HSE06 on r2SCAN geometries predicts that glide on (111) with slip vector 1/2[1-10] in cadmium(II) telluride (F-43m) (shuffle-set slip, 2×10²⁰ valence-band holes per cubic centimeter) (remark: not checked against measurements) has an unstable stacking energy, atoms relaxed laterally as well as along the fault normal of 443 mJ/m².

PBEsol on r2SCAN geometries gives glide on (111) with slip vector 1/2[1-10] in zinc(II) selenide (F-43m) (shuffle set, 2% biaxial compressive strain in the slip plane) (remark: not checked against measurements) an unstable stacking energy, atoms relaxed laterally as well as along the fault normal of 668 mJ/m².